Simulation summary

According to DFT (r2SCAN), K2C2O4 (Pbam) has a mean K on-site force constant of 42 N/m, a mean C on-site force constant of 842 N/m and a mean O on-site force constant of 401 N/m.
According to r2SCAN+rVV10, monoclinic C2H6BaN8O4 (No. 15) (remark: without LO-TO splitting) has a maximum zone-center phonon frequency (no LO-TO splitting) of 3554 cm⁻¹.